Simulation summary

Formula, Symmetry, System, Method, Remark, Result
AsHfMg2O6, R3, -, SevenNet-0 (machine-learned potential), -, bulk elastic modulus 91 GPa
CuFe2InS4, I-42m, -, DFT (PBEsol), -, cell volume per atom 18.9 Å3/atom
C4H6N2Te2Ge, Pmmn, pressurized to 4 GPa, DFT-LDA, -, theoretical band gap 1.93 eV
Ni5Ge, C2/m, -, DFT (r2SCAN), -, shortest Ni–X distance (X in the first shell) 2.445 angstrom; largest Ni–ligand distance in the first coordination shell 2.517 angstrom
ordered SrAgP0.5Sb0.5, P-6m2, -, HSE12, -, G_Hill 32.02 GPa; VRH-averaged elastic modulus E 79.54 GPa; c11 121.9 GPa; c12 47.62 GPa; c13 22.48 GPa; c33 65.26 GPa
Mg3SnY4, R-3m, -, SCAN, doubtful: it includes the strain energy of another functional's geometry, enthalpy of formation -0.35 eV atom⁻¹
BiCd2GaO6, R3, -, hybrid DFT (HSE06), -, theoretical band gap 1.48 eV
CsFeIO6, P312, pressurized to 5 GPa, PBEsol+U, -, largest atomic spin magnetic moment 3.505 μB